Simulation summary

* Ba2Pd6SiP [R-3m]: r2SCAN optical dielectric constant (real part, 633 nm) 4.9, imaginary dielectric function ε2(633 nm) 16
* RaTc2O8 [C2/m]: r2SCAN shifted to the HSE06 gap refractive index along the b axis at 589 nm 2.04, refractive index for 589 nm light polarised at an angle of 10° to the a-axis 2.07, refractive index at 589 nm nearly normal to the ab plane 2.09
* Sr2EuRuO6 [P21/c]: r2SCAN bulk elastic modulus 141 GPa
* BiBSe3O9 [P21/c]: r2SCAN shifted to the HSE06 gap refractive index in the long-wavelength limit 1.99, high-frequency dielectric constant 3.96, index of refraction at 589 nm 2.04, long-wavelength birefringence 0.079, birefringence at a wavelength of 589 nm 0.086, Abbe number (νd) 30
* AgScZrSe4 [Imma]: r2SCAN+rVV10 formation enthalpy -1.40 eV/atom
* KTlReCl6 [P-31c]: r2SCAN+rVV10 principal EFG component Vzz at the K site 1.26 ×10²¹ V/m², K quadrupolar asymmetry parameter ηQ 0.00, size of the K NMR quadrupolar coupling CQ 1.84 MHz, maximum potassium nuclear quadrupole resonance (NQR) frequency 0.922 MHz, principal EFG component Vzz at the Tl site 4.50 ×10²¹ V/m², Tl quadrupolar asymmetry parameter ηQ 0.00
* K2NiCl6 [Fm-3m]: r2SCAN+U+rVV10 valence-band separation Ev1 − Ev2 0.00 eV
* SbI3Br2Cl6 [P-1]: r2SCAN + spin-orbit coupling valence-band spin-splitting energy 0.00 meV, valence-band spin-splitting coefficient α 0.00 eV Å, conduction-band spin splitting Δc 0.00 meV, conduction-band spin-splitting coefficient α 0.00 eV Å
* LaNi3PdGa [P2/m]: r2SCAN worst-axis ρ0λ 29.8 ×10⁻¹⁶ Ω m²
* Ba2Al4Ge3Si [P-4m2]: r2SCAN wavelength at the reflectance minimum 660 nm, minimum reflectance of the dip 51 %
* VAu5 [Cmmm]: r2SCAN N(EF) including spin-orbit coupling 0.38 per eV per atom
* calcium wolframate [I41/amd]: r2SCAN valence-band separation Ev1 − Ev2 0.03 eV
* Ba6BiAs2Br3 [C2/m]: r2SCAN+rVV10 formation enthalpy -1.82 eV/atom
* Ca2Pd3PtSb4 [P-4m2]: r2SCAN occupation n_4d per Pd atom 9.4, EF-referenced center of mass of the occupied Pd 4d partial DOS -3.48 eV, occupation n_5d per Pt atom 9.2, EF-referenced center of mass of the occupied Pt 5d partial DOS -3.45 eV, occupation n_5s per Sb atom 1.7, EF-referenced center of mass of the occupied Sb 5s partial DOS -9.78 eV
* Ca2AgAuP2 [P-6m2]: r2SCAN DOS(EF) 0.012 per eV per atom
* copper(II) oxysulfate [Pnnm]: r2SCAN+U minimum sulfur–oxygen bond distance d_min 1.46 Å, minimum copper–oxygen bond distance d_min 1.81 Å
* carbonyl sulphide [R3m]: r2SCAN+rVV10 basal-plane hole effective mass 3.5 m₀, hole mass parallel to the c-axis 4.3 m₀
* Ag2InSe3 [Cc]: r2SCAN+rVV10 EF-referenced center of mass of the occupied Se 4p partial DOS -2.68 eV
* Mg8Pd2Zn [C2/m]: r2SCAN principal EFG component Vzz at the Pd site 2.15 ×10²¹ V/m², Pd quadrupolar asymmetry parameter ηQ 0.55, size of the Pd NMR quadrupolar coupling CQ 34.2 MHz, maximum palladium nuclear quadrupole resonance (NQR) frequency 9.76 MHz, principal EFG component Vzz at the Zn site -2.71 ×10²¹ V/m², Zn quadrupolar asymmetry parameter ηQ 0.61
* Hf6IrIn2 [P-62m]: r2SCAN average interband ε₂ between 800 and 2500 nm 28
* Tl3WF7 [R3m]: r2SCAN+U shear modulus 8.6 GPa, modulus of elasticity in tension 23.7 GPa, Poisson's ratio σ 0.38, mass density 7.56 g/cm^3, bulk modulus 32.0 GPa, universal anisotropy index (5G_V/GR + KV/KR − 6) 3.8
* MoZnGa2 [I4/mmm]: r2SCAN optical dielectric constant (real part, 633 nm) 25, imaginary dielectric function ε2(633 nm) 12
* Ba3Ag2In3 [C2/m]: r2SCAN occupation n_5p per Ba atom 6.0, EF-referenced center of mass of the occupied Ba 5p partial DOS -14.18 eV, occupation n_4d per Ag atom 9.8, EF-referenced center of mass of the occupied Ag 4d partial DOS -5.10 eV, occupation n_5s per In atom 1.6, EF-referenced center of mass of the occupied In 5s partial DOS -5.15 eV
* Nb2Rh9Ga [P4/mmm]: r2SCAN occupation n_4p per Ga atom 2.1, EF-referenced center of mass of the occupied Ga 4p partial DOS -3.95 eV
* ZnInGaTe3S [P1]: r2SCAN+rVV10 shifted to the HSE06 gap refractive index in the long-wavelength limit 2.82, high-frequency dielectric constant 7.94, index of refraction at 589 nm 3.29, long-wavelength birefringence 0.089, birefringence at a wavelength of 589 nm 0.322, photon energy at which the direct absorption coefficient reaches 1 μm⁻¹ 2.03 eV
* TaV3Ga2C2 [P3m1]: r2SCAN occupation n_5d per Ta atom 4.0, EF-referenced center of mass of the occupied Ta 5d partial DOS -3.59 eV, occupation n_3d per V atom 3.9, EF-referenced center of mass of the occupied V 3d partial DOS -2.64 eV, occupation n_4s per Ga atom 1.2, EF-referenced center of mass of the occupied Ga 4s partial DOS -6.62 eV
* MnCoAl2 [P4/mmm]: r2SCAN ε″ (interband, 3 eV) 13, ε″ (interband, 5 eV) 8.5
* AgSbSe2 [Pnma]: r2SCAN+rVV10 distance to the convex hull 28 meV per atom, cohesive energy of the solid 3.05 eV/atom, mass density 6.09 g/cm^3, formation enthalpy with spin-orbit coupling -0.197 eV/atom [measured: AgSbSe2 (Fm-3m): formation enthalpy -91 kJ/mol (298 K, EMF); AgSbSe2 (halite, Fm-3m): density 6.6 g/cm³]
* Sc5Ir4Au [P4/mmm]: r2SCAN spectral extent of optical hyperbolicity 0.00 eV, average interband ε₂ between 800 and 2500 nm 51
* TlAlTiO4 [Imm2]: r2SCAN average partial charge on thallium by Bader partitioning 0.79 e, average partial charge on aluminum by Bader partitioning 2.57 e, average partial charge on titanium by Bader partitioning 2.27 e, average partial charge on oxygen by Bader partitioning -1.41 e
* cubic perovskite strontium hafnium oxide: HSE06 computed energy band gap 5.36 eV [measured: band gap 6.1 eV (cubic perovskite)]
* Sc2V4O9 [P2/c]: r2SCAN+U electron effective mass 30.00 m₀